CaAl2Si2-type BaMg2As2, K substituting for Ba (K_Ba)
functional: HSE06
(0/-1) level relative to the valence band maximum: 0.04 eV
(0/-1) level's depth below the conduction band minimum: 1.63 eV

BaCaSn [No. 62], (100) surface, Ba termination above Ca
functional: r²SCAN
theoretical E_gap at the surface: 0.51 eV

Ca4GeP4 [No. 137], antisite Ge on the Ca sublattice (Ge_Ca), in the growth environment that most promotes this defect
functional: r²SCAN with HSE06 band edges
remark: further charges may be stable
defect formation energy E^f for a mid-gap Fermi level: 1.58 eV

2H-tungsten telluride, W vacancy (V_W)
functional: r²SCAN+rVV10 with HSE06 band edges
(+2/+1) level relative to the valence band maximum: 0.12 eV
(+2/+1) level's depth below the conduction band minimum: 1.12 eV
(+1/0) level relative to the valence band maximum: 0.33 eV
(+1/0) level's depth below the conduction band minimum: 0.91 eV
(0/-1) level relative to the valence band maximum: 0.74 eV
(0/-1) level's depth below the conduction band minimum: 0.50 eV

BaGeSiS4 [No. 11], (110) surface, S termination above S and BaGe, from the bulk band edges
functional: HSE06
electron affinity (EA): 2.96 eV

NaBC4O8 (NaBOB) [No. 63], (101) surface, half a layer of O termination above half a layer of O, half a layer of C, half a layer of NaB, half a layer of C, half a layer of O, half a layer of O and 2 O
functional: r²SCAN
surface energy γ: 0.15 J/m²

ScFe4Al8 [No. 139], (100) surface, Al termination above Al and 4 Fe and, on the other side, ScAl4 termination above Al
functional: r²SCAN
γ_avg: 1.69 J/m²
half the trace of the mean surface stress tensor (tensile positive): 1.4 N/m

bulk 2H-molybdenum disulphide, migration of the N_S–V_S pair, 1+ charge state
functional: HSE06
remark: In r2SCAN, at the highest saddle, a mostly empty level lies below the host's valence edge, so the defect may not quite hold this charge there; this method missed its lab check
(0 0 1) in-plane migration barrier: 3.49 eV